formula, space group, system, theory, remark, result
Ru2PSb, Pmn21, "(010) surface, 6.5 Å film", PBE, -, density of electronic states g(E) within roughly 0.2 eV on either side of the Fermi level 0.830 states/eV per atom
GaAlSb2, Cm, "(010) surface, 5.5 Å film", WC, -, density of electronic states g(E) within roughly 0.2 eV on either side of the Fermi level 0.265 states/eV per atom
ε-Cu3Sn, Pmmn, "(100) face, film 6.4 angstroms in thickness", WC, -, density of electronic states g(E) within roughly 0.2 eV on either side of the Fermi level 0.380 states/eV per atom
Ni1 Pt1 Si2, P4mm, -, LDA, -, density of electronic states g(E) within roughly 0.2 eV on either side of the Fermi level 0.270 states/eV per atom; mean magnitude of the group velocity on the Fermi surface 5.595 10⁵ m/s
C2 Ge1 Mo1, P3m1, "(11-20) face, film 6.4 angstroms in thickness", PBE, -, density of electronic states g(E) within roughly 0.2 eV on either side of the Fermi level 0.307 states/eV per atom
Ni1 Pt1 Ru2, P4mm, "(110) face, film 9.5 angstroms in thickness", WC, -, density of electronic states g(E) within roughly 0.2 eV on either side of the Fermi level 1.290 states/eV per atom
W2B (ditungsten boride), I4/mcm, -, LDA, -, density of electronic states g(E) within roughly 0.2 eV on either side of the Fermi level 0.577 states/eV per atom
rutile VO2, P42/mnm, -, PBE, -, density of electronic states g(E) within roughly 0.2 eV on either side of the Fermi level 0.787 states/eV per atom
MgPtO2, R-3m, "(11-20) surface, 4.5 Å film", WC, -, density of electronic states g(E) within roughly 0.2 eV on either side of the Fermi level 0.910 states/eV per atom
monoclinic sodium nickel oxide, -, "(100) face, film 10.0 angstroms in thickness", PBEsol, -, density of electronic states g(E) within roughly 0.2 eV on either side of the Fermi level 0.241 states/eV per atom; spin polarisation in the vicinity of the Fermi level -49.10 %; maximum atom-resolved spin moment 0.690 μB
Au5 Cu1 Sn6, P-3m1, "(10-10) face, film 3.7 angstroms in thickness", r2SCAN, -, density of electronic states g(E) within roughly 0.2 eV on either side of the Fermi level 0.571 states/eV per atom
Al2 Ca1 Si2, -, "(11-20)-oriented film, approx. thickness 8 Å, Y instead of the outermost Ca", SCAN, -, density of electronic states g(E) within roughly 0.2 eV on either side of the Fermi level 0.473 states/eV per atom
PdAuAl4, R-3m, "(11-20) surface, 6.4 Å film", LDA, -, density of electronic states g(E) within roughly 0.2 eV on either side of the Fermi level 0.472 states/eV per atom
corundum-type titanium(III) oxide, -, -, PBE, doubtful, density of electronic states g(E) within roughly 0.2 eV on either side of the Fermi level 0.407 states/eV per atom
C5 Hf1 Ta2 V2, Immm, "(010) face, film 8.8 angstroms in thickness", PBEsol, -, density of electronic states g(E) within roughly 0.2 eV on either side of the Fermi level 0.373 states/eV per atom
Ba1 Ge5, Imma, "(110) face, film 8.4 angstroms in thickness", rSCAN, -, density of electronic states g(E) within roughly 0.2 eV on either side of the Fermi level 0.312 states/eV per atom
Ta3Cu, Pm-3m, "(111) surface, 7.0 Å film", r2SCAN, -, density of electronic states g(E) within roughly 0.2 eV on either side of the Fermi level 0.954 states/eV per atom
Al3 Ni2 Pt1, Cmmm, "(100) face, film 6.2 angstroms in thickness", rev-vdW-DF2, -, density of electronic states g(E) within roughly 0.2 eV on either side of the Fermi level 0.463 states/eV per atom
Hf1 N2 Zr1, Pmmn, "(100) face, film 4.7 angstroms in thickness", PBE, -, density of electronic states g(E) within roughly 0.2 eV on either side of the Fermi level 0.600 states/eV per atom
Hf2 N3 Ti1, P-3m1, "(10-10) face, film 5.5 angstroms in thickness", PBE, -, density of electronic states g(E) within roughly 0.2 eV on either side of the Fermi level 0.393 states/eV per atom
CsRb, Pm-3m, "(110) surface, 12.2 Å film", PBE, -, density of electronic states g(E) within roughly 0.2 eV on either side of the Fermi level 1.079 states/eV per atom
O4 Ru1 Ti1, P-42_1m, "(100) face, film 4.6 angstroms in thickness", r2SCAN, -, density of electronic states g(E) within roughly 0.2 eV on either side of the Fermi level 1.029 states/eV per atom
NiSe (nickel selenide), P4/nmm, -, PBE+D3(BJ), -, density of electronic states g(E) within roughly 0.2 eV on either side of the Fermi level 1.055 states/eV per atom; mean magnitude of the group velocity on the Fermi surface 3.142 10⁵ m/s
Co1 Ru1, R-3m, -, PBEsol, -, density of electronic states g(E) within roughly 0.2 eV on either side of the Fermi level 1.389 states/eV per atom; mean magnitude of the group velocity on the Fermi surface 4.030 10⁵ m/s; spin polarisation in the vicinity of the Fermi level -7.87 %; maximum atom-resolved spin moment 0.917 μB